* atomic Ti adsorbed on Al-terminated γ-TiAl(110) precovered with 15.3 Al per nm², 1.37 nm² cell: rev-vdW-DF2 net charge of the adsorbed species by Bader analysis 0.66 e, work function shift upon adsorption -0.11 eV, largest harmonic frequency of the adsorbed species 163 cm-1
* adsorbed SiH₂I₂ on rutile TiO₂(110) after fluorination to 5.2 terminal plus 5.2 bridging F per nm², coverage 0.87 per nm², intact: r2SCAN+rVV10 (remark: the gap nearly closes, so it's sensitive to the cell and method; the surface is metastable, as it has a lower form; at best metastable, as a reacted form is lower in r2SCAN+rVV10) net charge of the adsorbed species by Bader partitioning 0.09 e, VL shift upon adsorption -0.15 eV
* CH3N(CH3)CH2CH2N(CH2)CH2 adsorbed on Co/Si-terminated CoSi2(110): rev-vdW-DF2 net charge of the adsorbed species by Bader analysis -1.03 e, ΔΦ upon adsorption (1 adsorbate per 1.21 nm²) -1.48 eV, largest harmonic frequency of the adsorbed species 3035 cm-1
* SiMe3(NHSiMe3) adsorbed on fluorinated bixbyite In2O3(111), with 3.4 bridging F per nm², coverage 0.56 per nm², intact: r2SCAN+rVV10 net charge of the adsorbed species by Bader partitioning 0.15 e, VL shift upon adsorption -0.71 eV
* SiH3SiH2 adsorbed on Si-terminated IrSi(011) (axes b < a < c) precovered with 2.5 CH2CHCH2 per nm², 1.57 nm² cell: rev-vdW-DF2 net charge of the adsorbed species by Bader analysis 0.46 e, work function shift upon adsorption 0.06 eV, largest harmonic frequency of the adsorbed species 2150 cm-1
* Si₂Cl₆ adsorbed on the Si-terminated NiSi₂(111) surface precovered with 15.6 Si atoms/nm², 1.15 nm² cell: rev-vdW-DF2 net charge of the adsorbed species by Bader analysis -0.09 e, work function shift upon adsorption -0.13 eV, largest harmonic frequency of the adsorbed species 582 cm-1
* adsorbed SiH₂Cl₂ on bare Ag(111), coverage 0.87 per nm², intact: r2SCAN+rVV10 net charge of the adsorbed species by Bader partitioning -0.03 e, Δφ upon adsorption -0.43 eV
* SiHI2 adsorbed on Si-terminated PtSi(011) (axes b < a < c) precovered with 6.3 Cl per nm², 1.58 nm² cell: rev-vdW-DF2 net charge of the adsorbed species by Bader analysis 0.27 e, work function shift upon adsorption 0.05 eV, largest harmonic frequency of the adsorbed species 2195 cm-1
* F2 adsorbed on Si(111), with one Cl on each top Si atom, coverage 0.87 per nm², intact: r2SCAN+rVV10 (remark: at best metastable, as a reacted form is lower in r2SCAN+rVV10) net charge of the adsorbed species by Bader partitioning -0.03 e, VL shift upon adsorption 0.06 eV
* RhCl(PF3)2 adsorbed on Rh(111) precovered with 15.9 Zn per nm², 1.57 nm² cell: rev-vdW-DF2 (remark: it may split as it lands) net charge of the adsorbed species by Bader analysis -0.94 e, work function shift upon adsorption 0.67 eV, largest harmonic frequency of the adsorbed species 838 cm-1
* atomic Cl adsorbed on Si-terminated tetragonal WSi2(112) precovered with 7.2 N per nm², 1.24 nm² cell: rev-vdW-DF2 (remark: the surface itself rearranges) net charge of the adsorbed species by Bader analysis -0.74 e, work function shift upon adsorption 0.31 eV, largest harmonic frequency of the adsorbed species 338 cm-1
* CHCHCCHCCH adsorbed on Ir(100): rev-vdW-DF2 net charge of the adsorbed species by Bader analysis -0.80 e, ΔΦ upon adsorption (1 adsorbate per 1.19 nm²) -0.79 eV, largest harmonic frequency of the adsorbed species 3004 cm-1
* acetylacetone (enol) adsorbed on β-Si3N4(10-10) with 4.5 NH2 and 4.5 NH per nm², coverage 0.76 per nm², intact: r2SCAN+rVV10 (remark: at best metastable, as a reacted form is lower in r2SCAN+rVV10) net charge of the adsorbed species by Bader partitioning -0.01 e, VL shift upon adsorption 0.24 eV
* HF adsorbed on Al-terminated Al3Ta(110) precovered with 17.2 F per nm², 1.4 nm² cell: rev-vdW-DF2 (remark: the surface itself rearranges; the layer rearranges into a lower form than its reference; the layer has a lower arrangement that the search missed; may include a further rebuilding of the surface; the layer is metastable) net charge of the adsorbed species by Bader analysis -0.04 e, work function shift upon adsorption -0.36 eV, largest harmonic frequency of the adsorbed species 2421 cm-1
* adsorbed SiH₂CH₃ on NiSi(111) (mixed Ni/Si termination, CO precoverage 8.6 nm⁻²), 1.16 nm² cell: rev-vdW-DF2 (remark: the surface itself rearranges; the layer rearranges into a higher form than its reference, and a lower one may exist) net charge of the adsorbed species by Bader analysis 0.29 e, work function shift upon adsorption -0.20 eV, largest harmonic frequency of the adsorbed species 3050 cm-1
* SiH₃* on acac-precovered CoSi(100) (mixed Co–Si termination, 2.6 acac ligands/nm²), 1.56 nm² cell, acac: acetylacetonate: rev-vdW-DF2 net charge of the adsorbed species by Bader analysis 0.05 e, work function shift upon adsorption -0.09 eV, largest harmonic frequency of the adsorbed species 2123 cm-1